First-principles data

## Ir_Co in FM Co(0001) (site depth 4.0 Å)
rev-vdW-DF2 results
height of Ir above the clean surface's top atoms: -3.93 Å
displacement of Ir from the lattice site: 0.04 Å
distance from Ir to the nearest Co: 2.50 Å
Bader charge of Ir: -0.59 e
change in the slab's magnetic moment: -0.9 μB
largest displacement of a host atom: 0.08 Å